DFT results

formula	space group	system	functional	remark	result
amorphous InGaZnO4	-	O atom (bonded to 1 In, 1 Ga and 1 Zn; 1.62 Å from the defect) at interstitial H (charge -1; as a hydroxyl; nearest metals In at 2.6 Å, Zn at 2.6 Å, Ga at 2.7 Å, In at 2.7 Å and In at 2.7 Å)	DFT-r2SCAN	not checked against measurements; a learned potential made the glass; metals trap two of the electrons, and in HSE06 such forms are almost never as stable as charge +1; without the cell's charged background, about 0.2 eV higher per unit of positive charge; with the core hole its sign may differ	initial-state oxygen 1s core-electron binding energy minus its mean value in the film without defects -0.31 eV; initial-state chemical shift of the O 1s XPS binding energy from the same atom's defect-free value -0.01 eV
strontium-doped HfO2 in the polar Pca2_1 phase, Sr on 9.38% of cation sites with compensating V_O on 4.69% of O sites	-	zero external stress, one Hf29Sr3O61 SQS supercell, one domain, index 1 for the long axis and 3 for the polar axis, pointing along P relative to fluorite	r²SCAN+rVV10	not checked against measurements; the polar phase is strongly distorted; functionals disagree widely	stress-form piezoelectric constant (e33) -0.56 C m⁻²
sapphire (Al2O3)	-	H_i-N_O complex, charge +1, spin 1/2, about C1 symmetry, nucleus: Al with 5 O at 1.78 to 1.99 Å and 1 N at 2.22 Å, 2.22 Å from the atom with the most spin	r²SCAN on HSE06 geometries	the isotropic part lacks core polarization	a_iso(²⁷Al) -15.7 MHz; ²⁷Al dipolar hyperfine coupling b (A∥ = a_iso + 2b) 2.23 MHz
Σ11(995)/(-3 -3 13)[1-10] asymmetric tilt GB in fcc Al	-	-	RPBE	the same calculation in r2SCAN missed its lab check; a lower structure may exist	γGB 0.384 J/m²
clean Si(001)-2×1 with one Ge atom at the nearest top-layer site of the same type, not bonded to the site	-	reaction Si2H6(g) → Si2H5* + H* (dissociative adsorption) at the two atoms of one dimer (bare Si and bare Si), lateral cell area of 2.36 nm²	r²SCAN+rVV10	this method missed its lab check on barriers	transition-state energy relative to the adsorbed state 0.20 eV; transition-state energy relative to the separated reactants -0.43 eV; backward reaction barrier 2.08 eV; overall reaction barrier, maximum energy rise from any state to a subsequent state 0.20 eV
diamond cubic Si	Fd-3m	interstitial C, charge +1, spin 1/2, about C2v symmetry, nucleus: Si with 1 C at 1.77 Å and 2 Si at 2.29 Å, 1.77 Å from the atom with the most spin	DFT-HSE06	-	net spin within the atom's Voronoi cell 0.009 electrons; Ns↑ − Ns↓ in the atom's PAW sphere -0.004 electrons; integrated p spin density inside the atomic PAW sphere -0.011 electrons; d-orbital spin population in the atom's PAW sphere 0.016 electrons
gas-phase dissociation AlCpMe2 → AlCpMe + CH3	-	-	ωB97M-V//ωB97X-D3(BJ)	not checked against measurements	energy required to break the bond at T = 0 K 3.39 eV
subsurface O_i in RuAl(100) (Al termination)	-	O coverage of 1.4 atoms/nm², most favorable site 2.15 to 4.3 Å beneath the surface	RPBE on rescaled rev-vdW-DF2 geometries	the same calculation in rev-vdW-DF2 missed its lab check on pure metals	absorption energy E_abs (O from gaseous H2O minus H2, negative values exothermic) 2.11 eV; energy difference ΔE with respect to O at the surface adsorption site 2.98 eV
gaseous CoCl2(SMe2)	-	name: dichloro(dimethyl sulfide)cobalt	ωB97M-V without VV10//ωB97X-D3(BJ)	-	electric dipole moment 5.77 D
thermal ALD of RhSi on Si-terminated MnP-type RhSi(011) (axes b < a < c) from Rh(acac)(CO)2, then SiCl4, then H2	-	doses: 10 Pa for 2 s then 100 Pa for 10 s then 100 Pa for 10 s, with 5 s purges, acac: acetylacetonate	a mean-field microkinetic model on optB88-vdW//rev-vdW-DF2 (worse than guessing on published processes)	this model missed its lab check; growth from the precursor alone may be false; the precursor already loosens a ligand as it lands; the model has no sink for the precursor's carbon, so any that stays limits growth; no growth of RhSi, with solid SiO2 favoured; that may be false, as this functional puts deposition too far uphill; not yet steady	net Rh loading per cycle at T = 100 °C 0.027 atoms/nm²; net Si loading per cycle at T = 100 °C 0.00 atoms/nm²
reaction CoFCl(g) + e⁻ → CoCl(g) + F⁻(g)	-	-	PBE0-D3(BJ)//ωB97X-D3(BJ)	not checked against measurements	thermodynamic threshold (T = 0 K) 1.80 eV
CsCl-type ScAl(110) with one adsorbed N atom per cell	-	128 Å² surface cell	PBEsol + Boltzmann transport	the same calculation in r2SCAN missed its lab check on pure metals; the bare face reconstructs in this cell	diffusivity of surface scattering, 1 - p (0 if perfectly specular) 0.204; direction-averaged (ρ − ρ_bulk)·d per surface of a thick film 7.75 μΩ cm nm; thickness-normalized surface resistivity contribution, Δρ·t per surface, thick film, [001] current direction 7.91 μΩ cm nm; thickness-normalized surface resistivity contribution, Δρ·t per surface, thick film, [1-10] current direction 7.61 μΩ cm nm; diffuse scattering cross section per defect 20.4 Å²; defect contribution to resistivity times film thickness, relative to the clean surface and normalized to 1 defect/nm² 7.76 μΩ cm nm
Cu	Fm-3m, no. 225	decohesion at a (111) layer of sulfur atoms substituting for copper, 4.52 S atoms/nm² (1 per 4 primitive surface cells), charge-neutral supercell, cleaved between atomic layers 2.06 Å apart	DFT-r2SCAN	not checked against measurements	relaxed W_sep (total for the two surfaces) 2.06 J/m²
clean Ru(10-10)	-	etch step ClF3(g) → Cl (on 2 Ru) + F (on 1 Ru) + 2 F (each on 2 Ru) (ClF3 breaking its Cl-F bond), A = 0.92 nm² per surface cell	RPBE//r²SCAN+rVV10	not checked against measurements; its electronic state is in doubt; r2SCAN+rVV10's magnetism here may be an artefact	product energy with respect to the separated reactants -8.75 eV
NCO⁻ formation from gaseous In(NCO)3 by electron-induced ion-pair dissociation, leaving In(NCO)2⁺	-	-	r²SCAN-D4//ωB97X-D3(BJ)	not checked against measurements	thermodynamic threshold (T = 0 K) 8.18 eV
hydroxylated monoclinic ZrO2(-111), with 4.5 bridging OH per nm²	-	surface O atom (bonded to 2 H and Zr; donating an H bond to O; 0.9 Å above the adsorbate-free surface's top heavy atom) beside reacted CF3COOH (split into C2F3O2 (on Zr) and H (on O)), coverage 0.75 per nm²	PBEsol ΔSCF on r²SCAN+rVV10 geometries	its lab check passed, but had no case like this; other products may be lower	O 1s core-level binding energy (CLBE, from the surface's pre-adsorption vacuum level, aligned to one measured peak) 538.27 eV; XPS chemical shift of O 1s from the substrate component 3.44 eV
amorphous Ga-Zn oxide (Ga:Zn = 2:1)	-	Ga atom (bonded to 4 O; 2.40 Å from the defect) at an O vacancy holding one H (charge +1; as H on metal; the missing O was bonded to 3 Ga; nearest metals Ga at 1.9 Å, Ga at 2.4 Å, Ga at 2.6 Å, Ga at 3.0 Å and Zn at 3.3 Å)	HSE06 on r²SCAN geometries	such values missed their lab check; a learned potential made the glass; includes a lasting rearrangement of the glass; the sign means little, as η is near 1	gallium-71 quadrupolar coupling C_Q 15.1 MHz
the gas-phase reaction [Cu(OAc)]2 → 2 Cu(OAc)	-	-	ωB97M-V//PBE0-D3(BJ)	not checked against measurements; unsure, as CCSD(T) disagrees	ΔH_diss(298 K) 351.7 kJ mol⁻¹; reaction free energy at 298 K and 1 bar 290 kJ mol⁻¹; reaction free energy at 500 K and 1 bar 248 kJ mol⁻¹; reaction free energy at 700 K and 1 bar 206 kJ mol⁻¹
Ir(CH2CHCH2)3* + O* -> Ir(CH2CHCH2)2(CH2CCH2)* + OH* on Ir (211)	-	-	RPBE//rev-vdW-DF2	this method puts whole depositions too far uphill	reaction energy with each species adsorbed separately -0.54 eV
gaseous NbF3⁻	-	doublet, anion of: niobium trifluoride	ωB97M-V//ωB97X-D3(BJ)	a ground state's spin is unsure	E_elec(S = 3/2) − E_elec(S = 1/2) 0.07 eV
Rh	Fm-3m, no. 225	constant hydrostatic P = 4 GPa, tension ∥ [100], other σij relaxed, σ and ε referenced to the state under P alone	DFT-r2SCAN	run without spin, though a magnetic state lies lower at the highest stress	true tensile stress at 1% strain 3.43 GPa; true tensile stress at 2.5% strain 8.37 GPa; true tensile stress at 5% strain 16.0 GPa; true tensile stress at 7.5% strain 22.6 GPa; true tensile stress at 10% strain 28.1 GPa
amorphous In-Ga-O with In:Ga = 1:5	-	O atom (bonded to 3 Ga; 2.88 Å from the defect) at an O vacancy (charge 0; the missing O was bonded to 1 In and 2 Ga; nearest metals In at 1.5 Å, Ga at 1.8 Å, Ga at 2.5 Å, Ga at 3.4 Å and Ga at 3.7 Å)	HSE06 on r²SCAN geometries	such values missed their lab check; a learned potential made the glass	¹⁷O C_Q 5.75 MHz
the reaction MoO(OH)* → MoO2* + H* on Mo(111)	-	-	r²SCAN+rVV10//rev-vdW-DF2	this method puts whole depositions too far uphill	reaction energy with each species adsorbed separately -0.76 eV
amorphous In-Ga-O with In:Ga = 3:1	-	O atom (bonded to 2 In and 1 Ga at 1.78 to 2.18 Å), quenched, defect-free, sample ID 2	r²SCAN with semicore states	such values missed their lab check; a learned potential made the glass	¹⁷O C_Q 4.64 MHz
amorphous SiO2 with 4.1 OH/nm²	-	reaction [C2H3O2]* + Ru(EtCp)2 → EtCp* + [C2H3O2]Ru(EtCp) (Ru(EtCp)2 = bis(ethylcyclopentadienyl)ruthenium) at a full inhibitor layer of acetic acid (bound by AcOH + OH* → C2H3O2* + H2O; 3.4 per nm²), slab cell with a surface area of 1.45 nm²	rev-vdW-DF2//r²SCAN+rVV10	not checked against measurements; from a constrained structure, not a true saddle; one patch of a glass that a learned potential made; the slab has a lower form	transition-state energy relative to the separated reactants 2.23 eV; ΔE‡ (from the adsorbed state) 2.97 eV
the gas-phase addition MoO2I2 + CH3OH → MoO(CH3O)(OH)I2	-	-	ωB97X-D3(BJ)	-	Hirshfeld partial charge on the Mo atom of the first reactant 0.75 e; length of the reacting H–O bond in the second reactant 0.96 angstrom; Mayer bond index for the H-O bond that reacts in the second reactant 0.98
amorphous HfO2 with 6.7 OH per nm²	-	inhibitor layer of trichloro(propyl)silane (bound by Si(nPr)Cl3 + H* → SiC3H7Cl2* + HCl), 1.19 nm² cell, 0.8 molecules per nm²	r²SCAN+rVV10	one patch of a glass that a learned potential made	vacuum-aligned highest occupied level of the slab -6.43 eV; conduction band minimum of the slab relative to vacuum -2.13 eV
4H-SiC	P63mc, no. 186	Ti_i, spin magnetic moments of 1 and 2 μB in charge states +3 and +2, respectively	r²SCAN + one-dimensional multiphonon theory with HSE06 coupling	the carrier changes its orbital on the way; from an extrapolated curve; the repulsion is overstated; such values missed their lab check badly, and real capture can be far faster	direct NMP hole capture cross section, 300 K, charge state +2 4.8e-20 cm²
bixbyite In2O3	Ia-3	Ni on In's site, on the In site with 6 O neighbours at a mean 2.18 Å, net spin 0 μB at charge +1 and 1 μB at charge 0	HSE06 + one-dimensional multiphonon theory	a lower electronic state was found; from an extrapolated curve; other routes probably dominate; depends on where the coupling is taken; such values missed their lab check badly, and real capture can be far faster	direct multiphonon-emission cross section for conduction-band electron capture at room temperature, q = +1 2.4e-15 cm²; direct multiphonon-emission cross section for conduction-band electron capture at 150 K, q = +1 3.3e-15 cm²; direct multiphonon-emission cross section for conduction-band electron capture at 450 K, q = +1 2.1e-15 cm²; electron capture coefficient Cn at room temperature by direct multiphonon capture, initial charge state +1 5.9e-08 cm³/s; thermal activation energy of σn near 300 K, electron capture at q = +1 -0.01 eV
2H-WSe2	P63/mmc, no. 194	Li_W	r²SCAN+rVV10 with HSE06 band edges	a lower state may be missing	zero-phonon line for hole capture in charge state -2 0.97 eV; lattice reorganization energy λ (h⁺ capture, initial q = -2) 0.07 eV; spectral width of the emission at room temperature (h⁺ capture, initial q = -2) 0.14 eV
YAG (Y3Al5O12)	Ia-3d, no. 230	S_O, best-case growth conditions for incorporation, μ_S = 0 eV and μ_O = -2.56 eV with the elemental standard states as zero	r²SCAN with HSE06 band edges	an unsure finite-size correction; not checked against measurements	defect formation energy at the valence band maximum (q = +6) -6.52 eV; defect formation energy at the valence band maximum (q = +5) -4.99 eV; defect formation energy at the valence band maximum (q = +4) -4.46 eV; defect formation energy at the valence band maximum (q = +3) -2.35 eV
Al substituting for Ni at the coincidence interface of NiAl(110) with Ta-terminated WC-type TaN(0001)	-	single antisite per 1.51 nm², domain-matched 13:20 in surface cells, rotated 16.1°, residual strain of 1.5% and -0.6% in the TaN	DFT-PBEsol	the same calculation in r2SCAN missed its lab check; an idealized interface, with no sites tried inside the TaN; the conductor would break within itself first	per-antisite change in the ideal work of separation (Rice–Wang), NiAl fracture surface, negative if embrittling -0.32 eV